Computed values

bare C54-phase TiSi2(001), Al atom (bonded to 3 C, and to Si and Ti of the surface) of intact adsorbed AlEt3, surface concentration Γ = 0.64 nm⁻² by r2SCAN+rVV10 (remark: the thin slab distorts; the surface is metastable, as it has a lower form) -> Al-C bond length (min) 2.00 Å, largest bond length d(Al–C) 2.08 Å, Al–Si bond length to the surface 2.54 Å, Al–Ti bond length to the surface 2.97 Å, height relative to the topmost heavy atom of the surface before adsorption 2.4 Å